Computed values

formula, symmetry, system, method, lowest zone-center optical phonon frequency (negative if imaginary) [cm⁻¹]
Ba2BiSbO6, R-3, +1.6% biaxial strain in the (10-10) plane, DFT-PBEsol, 47.69